Simulation summary

* HI* on Ni/Si-terminated NiSi(111): rev-vdW-DF2 (remark: some starts fell apart, so it may be short-lived) adsorption zero-point energy difference, adsorbed minus free state 0.03 eV, Bader charge on the adsorbate (net) 0.04 e, work function change upon adsorption at one adsorbate per 1.16 nm² -0.35 eV, highest harmonic wavenumber of the adsorbate 2087 1/cm
* atomic Cl on the mixed Co/Si-terminated CoSi(100) surface: rev-vdW-DF2 adsorption zero-point energy difference, adsorbed minus free state 0.03 eV, Bader charge on the adsorbate (net) -0.65 e, work function change upon adsorption at one adsorbate per 1.17 nm² 0.15 eV, highest harmonic wavenumber of the adsorbate 245 1/cm
* TiI₄ on Al-terminated γ-TiAl(110): rev-vdW-DF2 (remark: an adsorbed state has a lower form, perhaps behind a barrier) adsorption zero-point energy difference, adsorbed minus free state 0.01 eV, Bader charge on the adsorbate (net) -0.67 e, work function change upon adsorption at one adsorbate per 1.37 nm² 0.41 eV, highest harmonic wavenumber of the adsorbate 301 1/cm
* HBr* on the Si-terminated hexagonal MoSi₂(10-11) surface: rev-vdW-DF2 adsorption zero-point energy difference, adsorbed minus free state 0.02 eV, Bader charge on the adsorbate (net) -0.07 e, work function change upon adsorption at one adsorbate per 1.07 nm² 0.22 eV, highest harmonic wavenumber of the adsorbate 2174 1/cm
* SiHCl₃ adsorbed on CsCl-type RuSi(110) with Ru/Si termination: rev-vdW-DF2 (remark: some starts fell apart, so it may be short-lived) adsorption zero-point energy difference, adsorbed minus free state 0.01 eV, Bader charge on the adsorbate (net) 0.00 e, work function change upon adsorption at one adsorbate per 0.97 nm² -0.66 eV, highest harmonic wavenumber of the adsorbate 2225 1/cm
* CpH adsorbed on Ni-terminated δ-Ni2Si(100) (axes b < a < c): rev-vdW-DF2 adsorption zero-point energy difference, adsorbed minus free state 0.04 eV, Bader charge on the adsorbate (net) -0.18 e, work function change upon adsorption at one adsorbate per 1.05 nm² -0.68 eV, highest harmonic wavenumber of the adsorbate 3100 1/cm
* adsorbed Zn(C₂H₅)(hfac) on rhodium (111), hfac: hexafluoroacetylacetonate: rev-vdW-DF2 adsorption zero-point energy difference, adsorbed minus free state -0.08 eV, Bader charge on the adsorbate (net) -0.66 e, work function change upon adsorption at one adsorbate per 1.57 nm² -0.04 eV, highest harmonic wavenumber of the adsorbate 3053 1/cm
* NHNH on the (10-11) surface of ruthenium: rev-vdW-DF2 adsorption zero-point energy difference, adsorbed minus free state 0.09 eV, Bader charge on the adsorbate (net) -0.60 e, work function change upon adsorption at one adsorbate per 0.93 nm² -0.78 eV, highest harmonic wavenumber of the adsorbate 3347 1/cm
* O₂* on Co/Si-terminated CoSi₂(110): rev-vdW-DF2 adsorption zero-point energy difference, adsorbed minus free state 0.04 eV, Bader charge on the adsorbate (net) -1.59 e, work function change upon adsorption at one adsorbate per 1.21 nm² 0.32 eV, highest harmonic wavenumber of the adsorbate 601 1/cm
* MoO2 adsorbed on Mo/N-terminated β-Mo2N(001): rev-vdW-DF2 adsorption zero-point energy difference, adsorbed minus free state 0.05 eV, Bader charge on the adsorbate (net) -1.00 e, work function change upon adsorption at one adsorbate per 1.08 nm² 0.39 eV, highest harmonic wavenumber of the adsorbate 703 1/cm
* Al(CH₂CHCH₂)(N(CH₃)₂)2 on a RhAl(110) surface with Al and Rh atoms in its terminating layer: rev-vdW-DF2 adsorption zero-point energy difference, adsorbed minus free state 0.06 eV, Bader charge on the adsorbate (net) -0.22 e, work function change upon adsorption at one adsorbate per 1.77 nm² -0.88 eV, highest harmonic wavenumber of the adsorbate 3050 1/cm
* SiH₄ on the Si-terminated C49-TiSi₂(021) surface (a < c < b): rev-vdW-DF2 adsorption zero-point energy difference, adsorbed minus free state 0.04 eV, Bader charge on the adsorbate (net) -0.07 e, work function change upon adsorption at one adsorbate per 1.36 nm² -0.21 eV, highest harmonic wavenumber of the adsorbate 2192 1/cm
* SiF4 adsorbed on Si/Ti-terminated Ti5Si3(0001): rev-vdW-DF2 (remark: the program warned about an electronic state) adsorption zero-point energy difference, adsorbed minus free state -0.02 eV, Bader charge on the adsorbate (net) -1.25 e, work function change upon adsorption at one adsorbate per 1.44 nm² 0.54 eV, highest harmonic wavenumber of the adsorbate 859 1/cm
* HfCl₃* on Hf/N-terminated HfN(100): rev-vdW-DF2 adsorption zero-point energy difference, adsorbed minus free state 0.03 eV, Bader charge on the adsorbate (net) -0.63 e, work function change upon adsorption at one adsorbate per 1.03 nm² 0.65 eV, highest harmonic wavenumber of the adsorbate 283 1/cm
* AlHCl₂* on Al/Ni-terminated NiAl(110): rev-vdW-DF2 adsorption zero-point energy difference, adsorbed minus free state 0.02 eV, Bader charge on the adsorbate (net) -0.01 e, work function change upon adsorption at one adsorbate per 0.94 nm² 0.46 eV, highest harmonic wavenumber of the adsorbate 1628 1/cm
* AlH₂(CH₃)* on Al-terminated Al₃Ta(110): rev-vdW-DF2 adsorption zero-point energy difference, adsorbed minus free state 0.09 eV, Bader charge on the adsorbate (net) -0.84 e, work function change upon adsorption at one adsorbate per 1.4 nm² 0.09 eV, highest harmonic wavenumber of the adsorbate 3015 1/cm
* MoO₃ on the (110) surface of molybdenum: rev-vdW-DF2 (remark: some starts fell apart, so it may be short-lived) adsorption zero-point energy difference, adsorbed minus free state 0 eV, Bader charge on the adsorbate (net) -2.12 e, work function change upon adsorption at one adsorbate per 1.12 nm² -0.16 eV, highest harmonic wavenumber of the adsorbate 704 1/cm
* TiI₄* on Si-terminated TiSi(210) (cell axes b < c < a): rev-vdW-DF2 adsorption zero-point energy difference, adsorbed minus free state 0.01 eV, Bader charge on the adsorbate (net) -0.71 e, work function change upon adsorption at one adsorbate per 0.97 nm² 0.11 eV, highest harmonic wavenumber of the adsorbate 254 1/cm
* WCl3 adsorbed on W(110): rev-vdW-DF2 (remark: some starts fell apart, so it may be short-lived) adsorption zero-point energy difference, adsorbed minus free state 0.04 eV, Bader charge on the adsorbate (net) -0.77 e, work function change upon adsorption at one adsorbate per 1.14 nm² 0.50 eV, highest harmonic wavenumber of the adsorbate 328 1/cm
* AlH₃* on Al/Ir-terminated IrAl(110): rev-vdW-DF2 (remark: a bond is so stretched that an adsorbate may be little more than its pieces) adsorption zero-point energy difference, adsorbed minus free state 0.08 eV, Bader charge on the adsorbate (net) 0.91 e, work function change upon adsorption at one adsorbate per 1.02 nm² -0.30 eV, highest harmonic wavenumber of the adsorbate 1946 1/cm
* Al(Me-amd)Cl₂ adsorption on the Al/Sc-terminated (111) surface of Al₃Sc, Me-amd: N,N'-dimethylacetamidinate: rev-vdW-DF2 (remark: a pose with a barely broken bond is lower; some starts fell apart, so it may be short-lived) adsorption zero-point energy difference, adsorbed minus free state 0.01 eV, work function change upon adsorption at one adsorbate per 1.16 nm² -0.41 eV, highest harmonic wavenumber of the adsorbate 3074 1/cm
* CH₃NCH₂ on the (111) surface of copper: rev-vdW-DF2 adsorption zero-point energy difference, adsorbed minus free state 0.05 eV, Bader charge on the adsorbate (net) 0.05 e, work function change upon adsorption at one adsorbate per 0.9 nm² -1.23 eV, highest harmonic wavenumber of the adsorbate 3056 1/cm
* I2* on Si-terminated NiSi₂(111): rev-vdW-DF2 adsorption zero-point energy difference, adsorbed minus free state 0.01 eV, Bader charge on the adsorbate (net) -0.28 e, work function change upon adsorption at one adsorbate per 1.15 nm² 0.81 eV, highest harmonic wavenumber of the adsorbate 129 1/cm
* MoO₂Cl* on Si-terminated Mo₅Si₃(110): rev-vdW-DF2 adsorption zero-point energy difference, adsorbed minus free state 0.03 eV, Bader charge on the adsorbate (net) -2.11 e, work function change upon adsorption at one adsorbate per 1.01 nm² 0.10 eV, highest harmonic wavenumber of the adsorbate 647 1/cm
* SiI₂ adsorbed at the (011) face of PtSi with Si termination (axis convention b < a < c): rev-vdW-DF2 adsorption zero-point energy difference, adsorbed minus free state 0.03 eV, Bader charge on the adsorbate (net) 0.12 e, work function change upon adsorption at one adsorbate per 1.58 nm² 0.16 eV, highest harmonic wavenumber of the adsorbate 330 1/cm
* AlHBr₂* on Al-terminated Al₃Ti(110): rev-vdW-DF2 adsorption zero-point energy difference, adsorbed minus free state 0.02 eV, Bader charge on the adsorbate (net) -1.26 e, work function change upon adsorption at one adsorbate per 1.4 nm² 0.30 eV, highest harmonic wavenumber of the adsorbate 1284 1/cm
* cyclo[CH2CH2CH2CH2CH2CH2] adsorbed on Al-terminated RuAl(100): rev-vdW-DF2 adsorption zero-point energy difference, adsorbed minus free state -0.02 eV, Bader charge on the adsorbate (net) -0.10 e, work function change upon adsorption at one adsorbate per 1.07 nm² -0.22 eV, highest harmonic wavenumber of the adsorbate 2959 1/cm
* HI* on Si-terminated NbSi₂(10-12): rev-vdW-DF2 adsorption zero-point energy difference, adsorbed minus free state 0.03 eV, Bader charge on the adsorbate (net) 0.01 e, work function change upon adsorption at one adsorbate per 1.53 nm² -0.36 eV, highest harmonic wavenumber of the adsorbate 1942 1/cm
* F* on Co(0001): rev-vdW-DF2 adsorption zero-point energy difference, adsorbed minus free state 0.04 eV, Bader charge on the adsorbate (net) -0.68 e, work function change upon adsorption at one adsorbate per 0.85 nm² 0.11 eV, highest harmonic wavenumber of the adsorbate 344 1/cm
* AlCl₂I(ads) on Al-terminated CuAl₂(001), θ phase: rev-vdW-DF2 adsorption zero-point energy difference, adsorbed minus free state 0.01 eV, Bader charge on the adsorbate (net) -1.21 e, work function change upon adsorption at one adsorbate per 1.46 nm² 0.66 eV, highest harmonic wavenumber of the adsorbate 500 1/cm
* CH₃NNH on the (111) surface of platinum: rev-vdW-DF2 adsorption zero-point energy difference, adsorbed minus free state 0.06 eV, Bader charge on the adsorbate (net) 0.05 e, work function change upon adsorption at one adsorbate per 1.29 nm² -1.27 eV, highest harmonic wavenumber of the adsorbate 3273 1/cm
* CF₄ on the (211) surface of iridium: rev-vdW-DF2 adsorption zero-point energy difference, adsorbed minus free state 0.02 eV, Bader charge on the adsorbate (net) -0.04 e, work function change upon adsorption at one adsorbate per 1.09 nm² -0.03 eV, highest harmonic wavenumber of the adsorbate 1183 1/cm